* Fe4La2AsPN2 (space group Amm2): DFT (r2SCAN) (remark: doubtful: the cell and its end members may not have kept one structure) energy of mixing ΔE_mix (reference states: LaFe2PN and LaFe2AsN, both in space group Cmcm) -197.4 meV per atom